Calculated properties

AlP (No. 136) (+0.5% biaxial strain in the (100) plane) was studied in RS-DDH, where its computed band-gap energy equals 2.51 eV. In the lab, unstrained AlP (F-43m) shows a band gap of 2.45 eV (300 K). Within PBEsol, Ce$_{4}$Mn$_{4}$SiGe$_{3}$ (No. 107) (at 20 GPa) is found to have a computed band-gap energy of 0.00 eV.